formula, symmetry, measured, method, remark, energy of formation [eV/atom]
AlCr2O4, No. 141, -, GGA-PBE, -, -2.08
PtPdMn4, R-3m, -, RPBE, not the ground state; doubtful: it includes the strain energy of another functional's geometry, 0.19
C2HfNb, No. 123, -, GGA-PBEsol, -, -0.84
GeMgN2, No. 156, -, GGA-PBE, doubtful: it includes the strain energy of another functional's geometry, -0.33
AlB2N3, C2/m, -, LAK, doubtful: it includes the strain energy of another functional's geometry, -1.05
NaCl-type AlP, -, "AlP (F-43m): formation enthalpy = -166.5 kJ/mol (single crystal, 298 K)", GGA-PBE, -, -0.35
CsKCa2As2, Pmmm, -, GGA-PBEsol, -, -0.62
C2Pb5Si3, No. 8, -, LDA, doubtful: it includes the strain energy of another functional's geometry, 0.50
As2FRbW, No. 123, -, r²SCAN, -, -0.58
Nb2Se5, No. 139, -, GGA-PBEsol, -, -0.24
B2NSb, R3m, -, MACE-MPA-0 (machine-learned potential), doubtful: it relaxed to a cell whose proportions differ from the given one's by over 8%, 0.54
Al3NRh, No. 221, -, r²SCAN, -, -0.59